DFT results

Calculations on Re substituting for Mn (Re$_\text{Mn}$) in monoclinic ZrMnIr [C2/m] (sublattice concentration 1/12) with HSE yield a density of states within about 0.4 eV of the Fermi energy of 0.591 states/eV per atom, a spin polarization around the Fermi energy of -1.36 %, a total magnetization of the cell of 2.855 μ_B and a maximum atom-resolved spin moment of 3.698 μ_B.
With r²SCAN, we obtain for orthorhombic Y$_2$PtSi(010) [Amm2] (t$_{film}$ = 7.9 Å) a work function Φ of 3.3 eV.
Calculations on Cr substituting for Si (Cr$_\text{Si}$) in wurtzite-stannite Cu$_2$ZnSiSe$_4$ (sublattice concentration 1/4) with r²SCAN yield a total magnetization of the cell of 2 μ_B and a maximum atom-resolved spin moment of 2.700 μ_B.
With r2SCAN+D3(BJ)-ATM, we obtain for triclinic Al$_5$GaP$_5$As [P1] a hole effective mass (harmonic mean over directions) of 0.327 m_e and a mixing enthalpy with respect to C2 Ga$_6$P$_5$As and C2 Al$_6$P$_5$As of 3.293 meV atom⁻¹.
Calculations on the (101) surface of Co5InAl4 [P4/mmm] (11.1 Å film) with r²SCAN (remark: doubtful) yield a work function Φ of 4.0 eV.
Calculations on Pt14BiSi20 [P1] (close pair) with HSE yield a density of states within about 0.4 eV of the Fermi energy of 0.220 states/eV per atom.
With PBEsol+D3(BJ), we obtain for tetragonal Cs$_2$TeCl$_4$Br$_2$(100) [I4/mmm] (t$_{film}$ = 3.8 Å) an electron affinity χ of 3.3 eV.
With r²SCAN, we obtain for the (100) surface of Ti2WB2 [P4/mbm] (6.0 Å film) a surface energy σ of 3.5 J m-2.
Calculations on a neutral Ca self-interstitial (Ca$_\text{i}$) in monoclinic Ca$_2$BN [C2/m] (24-atom simulation cell) with r2SCAN+D4 yield a density of states within about 0.4 eV of the Fermi energy of 0.337 states/eV per atom.
Calculations on a neutral vacancy on the Ir sublattice (V$_\text{Ir}$) in tetragonal Sc$_2$IrPd$_3$Si$_4$ [P-4m2] (relative to the pure elements, supercell of 40 atoms) with rMS-RPBEl (remark: doubtful: it includes the strain energy of another functional's geometry) yield a formation energy E$_f$ of 2.6 eV.
With HSE, we obtain for tetragonal MgSc$_2$Sn$_2$ [P4/mbm] a density of states within about 0.2 eV of the Fermi energy of 0.300 states/eV per atom.
Calculations on monoclinic Pb$_6$S$_5$(110) [C2/m] (t$_{film}$ = 11.8 Å) with GGA-PBEsol yield a density of states within about 0.2 eV of the Fermi energy of 0.264 states/eV per atom.